Calculated properties

| formula | space group | case | method | remark | result |
|---|---|---|---|---|---|
| rhombohedral Na$_{4}$CdP$_{2}$(10$\bar{1}$4) slab | R$\bar{3}$m | outermost layer Na (out of NaP), subsurface P (out of NaP) and Na, from the bulk band edges | HSE06 | - | ionization potential 3.4 eV |
| orthorhombic BaGa$_{2}$Se$_{4}$ | Cccm | Se-on-Ga antisite defect | HSE06 | further charges may be stable | transition level above valence band (-1/-2) 2.35 eV; transition level below conduction band (-1/-2) 0.46 eV; transition level above valence band (-2/-3) 2.55 eV; transition level below conduction band (-2/-3) 0.26 eV |
| monoclinic CrP$_{2}$(0 0 1) slab | C2/m | outermost layer P, subsurface Cr | r2SCAN | - | tensile surface stress averaged over directions 4.2 N/m |
| hexagonal BaAg$_{2}$(10$\bar{1}$0) slab | P6/mmm | outermost layer Ag, subsurface Ba | r2SCAN | - | outer atoms move out from slab middle (Ag) -0.07 Å |
| Ni2In-type MnPtGa(10$\bar{1}$1) slab | - | outermost layer half a layer of Mn, subsurface Ga | r2SCAN | - | outer atoms move out from slab middle (Mn) -0.26 Å |
| MgCN2 | R-3m | interstitial Cu, in the growth that favours it most | r2SCAN with HSE06 band edges | - | formation energy with Fermi level at valence band top (charge +2) 1.50 eV; formation energy with Fermi level at valence band top (charge +1) 1.39 eV; formation energy with Fermi level at valence band top (charge 0) 5.07 eV; formation energy with Fermi level at valence band top (charge -1) 8.52 eV |
| rhombohedral Sc$_{3}$MoO$_{6}$(11$\bar{2}$0) slab | R$\bar{3}$ | outermost layer O, subsurface 2 Sc, from the bulk band edges | r2SCAN+U | - | electron affinity 2.2 eV |
| triclinic CuC$_{2}$S$_{2}$O$_{6}$F$_{6}$ | P$\bar{1}$ | - | r2SCAN+rVV10 | - | exfoliation energy 10.7 meV/Å²; exfoliation energy 13 meV/atom; layer ionisation energy 6.93 eV; layer electron affinity 5.70 eV |